DFT results

Task: estimate the DFT-PBE result for ZrW5N6 [P-31m] (-1% uniaxial strain along [1-100]).
Answer: mean ε_trans 0.295 %

Q: What does DFT-PBE give for wurtzite indium(III) antimonide (+0.8% strain applied along the [1-100] axis)?
A: The mean ε_trans is -0.213 %.

Task: estimate the DFT-PBEsol result for Sc2In2GaN5 [R3m] (+3% uniaxial strain along [0001]).
Answer: mean ε_trans -0.536 %

Q: What does DFT-PBE give for MgSnN2 (magnesium tin nitride) [R3m, no. 160] (+2% strain applied along the [0001] axis)?
A: The mean ε_trans is -0.331 %.

Q: What does DFT-PBE give for ordered Mg0.5Zn0.5O [P3m1, no. 156] (-1.5% strain applied along the [11-20] axis)?
A: The mean ε_trans is 0.518 %.

Q: What does DFT-PBE give for TiO2 (titania) [P3_121, no. 152] (-1% strain applied along the [0001] axis)?
A: The mean ε_trans is 0.432 %.

Task: estimate the DFT-PBE result for CoNiCu [P3m1, no. 156] (-2% strain applied along the [1-100] axis).
Answer: mean ε_trans 0.648 %

Q: What does DFT-PBE give for In3NPAs [P3m1] (+0.75% uniaxial strain along [0001])?
A: The mean ε_trans is -0.202 %.

Task: estimate the DFT-PBEsol result for rutile stannic oxide [P4_2/mnm, no. 136] (-0.8% strain applied along the [001] axis).
Answer: mean ε_trans 0.292 %

Task: estimate the r²SCAN+D3(BJ) result for ZrTaSnSe6 [P3m1, no. 156] (-0.5% strain applied along the [11-20] axis).
Answer: mean ε_trans 0.113 %

Task: estimate the DFT-PBE result for ordered Ta0.5Nb0.5Co3 [P4/mmm, no. 123] (+2.4% strain applied along the [001] axis).
Answer: mean ε_trans -0.723 %

Task: estimate the DFT-PBE result for YSc2InN4 [I4/mmm, no. 139] (-1.6% strain applied along the [110] axis).
Answer: mean ε_trans 0.362 %

Q: What does DFT-PBE give for La2YLuO6 [P3m1, no. 156] (+0.5% strain applied along the [11-20] axis)?
A: The mean ε_trans is -0.229 %.

Task: estimate the DFT-PBE result for Hf2N (dihafnium nitride) [P4_2/mnm, no. 136] (+1% strain applied along the [001] axis).
Answer: mean ε_trans -0.218 %

Q: What does DFT-PBE give for WZ indium(III) phosphide (+4.5% strain applied along the [0001] axis)?
A: The mean ε_trans is -0.826 %.

Q: What does DFT-PBEsol give for Cd3ZnSe4 [P3m1] (+3% uniaxial strain along [11-20])?
A: The mean ε_trans is -1.067 %.